DFT results

* slab model of the orthorhombic Pbcn ZrO2 (111) surface (free-standing, 4 cation layers), hkl relative to a 5.0 Å × 5.6 Å × 5.2 Å cell, unpassivated: r2SCAN+rVV10 (remark: not checked against measurements; the Pbcn crystal isn't quite a minimum; it may have no barrier to the lower form; only metastable) surface excess stress parallel to the cell edge of length 7.22 Å (positive values indicate tension) 2.08 N/m, surface stress τ transverse to the 7.22 Å unit-cell edge (τ > 0 tensile) 1.66 N/m, surface shear stress magnitude along the 7.22 Å cell vector 0.34 N/m